Simulation summary

Within optPBE-vdW, RuTlF₆ (R3̄m) (remark: doubtful: it includes the strain energy of another functional's geometry) is found to have a formation energy per atom of -1.99 eV atom⁻¹. A substitutional Te impurity at the Br site in a sheet of Sr₂SeBr₂ (1 in 14) was studied in SevenNet-l3i5 (machine-learned potential), where its substitution energy equals 2.42 eV. Within LDA, the (110) surface of HfNbMn2 (Fm-3m) (8.7 Å film) (remark: doubtful: it includes the strain energy of another functional's geometry) is found to have a surface energy γ of 2.81 J m-2. A neutral vanadium-on-Te antisite defect (site 2 of 4) in TaV₃Te₈ (P6̄m2) (36-atom cell) was studied in rVV10, where its electronic DOS in a window of about ±0.4 eV centered on the Fermi energy equals 0.633 states/eV per atom, its degree of spin polarisation around E_F equals -7.79 %, its total spin magnetic moment of the cell equals 10.46 μB and its highest spin magnetic moment among all atomic sites equals 2.074 μB. Within SCAN+rVV10, a substitutional Sb impurity at the Mg site in Ba₂MgH₆ (Fm3̄m) (1 in 8) (remark: doubtful: it includes the strain energy of another functional's geometry) is found to have a substitution energy of 5.17 eV. Within HISS, the (112̄0) face of Au₂Sn₃ (R3̄c) (10.9 Å film) is found to have a work function φ of 4.43 eV. Within HSE06, Zr₄Ni₄LiAg (P4/m) (remark: doubtful: it includes the strain energy of another functional's geometry) is found to have a formation energy per atom of -0.32 eV atom⁻¹. A substitutional In impurity at the Sn site in Pd₅Sn₂ (C2/c) (1 in 8) was studied in rev-vdW-DF2, where its electronic DOS in a window of about ±0.4 eV centered on the Fermi energy equals 0.393 states/eV per atom. Within r2SCAN+SOC, HfV₃Al₂C₂ (P3m1) is found to have an electronic DOS in a window of about ±0.4 eV centered on the Fermi energy of 0.502 states/eV per atom. Within PBEsol, Zr₂Ru₃NiSi₂Ge (Amm2) is found to have a compression modulus of 205 GPa. Within HISS, the (010) surface of CdHg4SeTe4 (Imm2) (6.8 Å film) is found to have a calculated smallest direct gap of 1.398 eV. Within r2SCAN+D3(BJ)-ATM+SOC, Ba2PN3 (P-1) is found to have an electron effective mass m* of 0.67 m_e.